Crystal	System	Theory	Remark	Shortest lattice parameter of the pseudocubic cell [Å]	Intermediate pseudo-cubic cell parameter [Å]	Pseudocubic long-axis length [Å]
monoclinic (P21/c) HfO2 with La on 6.25% of the cation sites and compensating vacancies on 1.56% of the O sites, with the dopants filling adjacent cation planes in turn, normal to the polar phase's c axis	stress-free, Hf30La2O63 cell	r²SCAN+rVV10	not checked against measurements	5.133	5.216	5.280
tetragonal (P42/nmc) ZrO2 with Al on 3.12% of the cation sites and F on 1.56% of the anion sites	stress-free, one quasi-random Zr31AlO63F cell	GGA-PBEsol	not checked against measurements	5.065	5.065	5.177
tetragonal (P42/nmc) ZrO2 with Y on 6.25% of the cation sites and compensating vacancies on 1.56% of the O sites	clamped to the polar phase's (001) plane at +1% biaxial strain, in its own lowest orientation, one quasi-random Zr30Y2O63 cell	DFT-LDA	not checked against measurements	5.012	5.082	5.273
ZrO₂ in the tetragonal P42/nmc structure with Ba replacing 6.25% of the cations, charge-balanced by vacancies on 3.12% of the O sites	zero external stress, random alloy modelled by one Zr₃₀Ba₂O₆₂ SQS	r²SCAN+rVV10	not checked against measurements; the tetragonal cell is distorted, and is tetragonal only on average	5.124	5.142	5.222
tetragonal (P42/nmc) HfO2 with Al on 12.5% of the cation sites and compensating vacancies on 3.12% of the O sites	clamped to the polar phase's (111) plane at +2% biaxial strain, in its own lowest orientation, one quasi-random Hf28Al4O62 cell	r2SCAN meta-GGA	not checked against measurements; the tetragonal cell is distorted, and is tetragonal only on average	5.066	5.068	5.254
Hf₀.₅Zr₀.₅O₂ in the tetragonal P42/nmc structure with Y replacing 12.5% of the cations, charge-balanced by vacancies on 3.12% of the O sites	coherent with the (111) plane of the polar phase at +2% biaxial strain, in its own most stable orientation, one SQS supercell (Hf₁₄Zr₁₄Y₄O₆₂)	GGA-PBEsol	not checked against measurements; the tetragonal cell is distorted, and is tetragonal only on average	5.131	5.146	5.190
tetragonal (P42/nmc) ZrO2 with Si on 3.12% of the cation sites and uncompensated vacancies on 3.12% of the O sites	stress-free, one quasi-random Zr31SiO62 cell	DFT-LDA	not checked against measurements	5.027	5.028	5.066
Ba:HfO₂ in the antipolar Pbca phase, 3.12 cation% Ba, with compensating V_O on 1.56% of O sites	coherent with the (001) plane of the polar phase at -1% biaxial strain, in its own most stable orientation, one SQS supercell (Hf₃₁BaO₆₃)	r2SCAN meta-GGA	not checked against measurements	4.983	5.119	5.216